Computed values

Task: estimate the rev-vdW-DF2//r2SCAN+rVV10 result for the reaction Ru(tmm)(CO)3 → Ru(tmm)(CO)2* + CO (Ru(tmm)(CO)3 = tricarbonyl(trimethylenemethane)ruthenium) at a full inhibitor layer of methanesulfonic acid (bound by MeSO3H + OH* → CH3SO3* + H2O; 3.4 per nm²) on amorphous SiO2 with 4.1 OH per nm² (1.45 nm² cell) (remark: not checked against measurements; from a constrained structure, not a true saddle; one patch of a glass that a learned potential made; the constraint may raise the top; the slab has a lower form).
Answer: transition-state energy (relative to the separated reactants) 2.81 eV, activation barrier (from the adsorbed state) 3.35 eV and shift of the transition-state energy by the inhibitor (inhibited less uninhibited surface, each at its best site) 1.72 eV

Task: estimate the optB88-vdW//r2SCAN+rVV10 result for the reaction O-H* + Hf(NMe2)4 → O-Hf(NMe2)3* + HNMe2 (Hf(NMe2)4 = tetrakis(dimethylamido)hafnium) at a full inhibitor layer of (dimethylamino)trimethylsilane (bound by SiMe3(NMe2) + H* → SiC3H9* + C2H7N; 2.0 per nm²), less one molecule per cell, on β-Si3N4(0001) slab carrying 6.0 OH and 6.0 NH surface groups per nm² (lateral cell area: 1.50 nm²) (remark: not checked against measurements; from a constrained structure, not a true saddle; the slab has a lower form).
Answer: transition-state energy (relative to the separated reactants) -1.47 eV, activation barrier (from the adsorbed state) 0.10 eV and shift of the transition-state energy by the inhibitor (inhibited less uninhibited surface, each at its best site) -0.34 eV

Q: What does rev-vdW-DF2//r2SCAN+rVV10 give for the reaction Hf(NMe2)4 → Hf(NMe2)3* + NMe2* (Hf(NMe2)4 = tetrakis(dimethylamido)hafnium) at a full inhibitor layer of methanethiol (bound by MeSH → CH3S* + ½ H2; 8.1 per nm²), less one molecule per cell, on bare (110) face of tungsten (lateral cell area: 1.48 nm²) (remark: not checked against measurements; a higher saddle may lie on the way; an unconfirmed saddle; the inhibitors move aside, over an unknown barrier; the reference layer relaxed to a lower form)?
A: The transition-state energy (relative to the separated reactants) is 2.90 eV, the activation barrier (from the adsorbed state) is 3.57 eV and the shift of the transition-state energy by the inhibitor (inhibited less uninhibited surface, each at its best site) is 5.90 eV.

Task: estimate the rev-vdW-DF2//r2SCAN+rVV10 result for the reaction Hf(NMe2)4 → Hf(NMe2)3* + NMe2* (Hf(NMe2)4 = tetrakis(dimethylamido)hafnium) at a full inhibitor layer of methoxytrimethylsilane (bound by SiMe3(OMe) → SiC4H11O* + ½ H2; 2.5 per nm²), less one molecule per cell, on bare (0001) face of ruthenium (lateral cell area: 1.57 nm²) (remark: not checked against measurements; from a constrained structure, not a true saddle).
Answer: transition-state energy (relative to the separated reactants) -0.59 eV, activation barrier (from the adsorbed state) 0.34 eV and shift of the transition-state energy by the inhibitor (inhibited less uninhibited surface, each at its best site) 1.97 eV